[r²SCAN] tetragonal perovskite HfSrO3 (remark: without LO-TO splitting): maximum zone-center phonon frequency (no LO-TO splitting) = 830 1/cm
[SevenNet-0 (machine-learned potential)] Ni12Fe3Mn [#123] (remark: without LO-TO splitting): maximum zone-center phonon frequency (no LO-TO splitting) = 292 1/cm
[PBE] defect chalcopyrite In2ZnSe4, -2% equibiaxial strain in (001) (remark: without LO-TO splitting): maximum zone-center phonon frequency (no LO-TO splitting) = 209 1/cm
[PBEsol] Al4PSbAs2 [I-4] (remark: without LO-TO splitting): maximum zone-center phonon frequency (no LO-TO splitting) = 390 1/cm
[PBEsol] Ni2Si [#225] (remark: without LO-TO splitting): maximum zone-center phonon frequency (no LO-TO splitting) = 406 1/cm
[SevenNet-0 (machine-learned potential)] SnHg2F6 [#162] (remark: without LO-TO splitting): maximum zone-center phonon frequency (no LO-TO splitting) = 293 1/cm
[PBE] BiSeCl [Pnma], at 3 GPa (remark: doubtful: the cell's symmetry or starting geometry may have kept it from a lower structure; without LO-TO splitting): maximum zone-center phonon frequency (no LO-TO splitting) = 242 1/cm
[PBEsol] ordered GaP0.5As0.5 [#160], at the lattice parameters of In2PAs (remark: without LO-TO splitting): maximum zone-center phonon frequency (no LO-TO splitting) = 267 1/cm
[GFN1-xTB (tight binding)] ordered InP0.25As0.75 [#160] (remark: without LO-TO splitting): maximum zone-center phonon frequency (no LO-TO splitting) = 335 1/cm
[MACE-MPA-0 (machine-learned potential)] NbTaLi2O6 [#8] (remark: without LO-TO splitting): maximum zone-center phonon frequency (no LO-TO splitting) = 880 1/cm
[PET-OMat-S (machine-learned potential)] α-GeTe [R3m], -1.5% biaxial strain in the (0001) plane (remark: without LO-TO splitting): maximum zone-center phonon frequency (no LO-TO splitting) = 157 1/cm; vs lab value: unstrained GeTe (rhombohedral, R3m): highest zone-centre phonon = 140 cm⁻¹ (A1 mode, Raman)
[r²SCAN] ordered Sn0.125Si0.375Ge0.5 [#115], under uniaxial strain of +1.6% in the [001] direction (remark: without LO-TO splitting): maximum zone-center phonon frequency (no LO-TO splitting) = 397 1/cm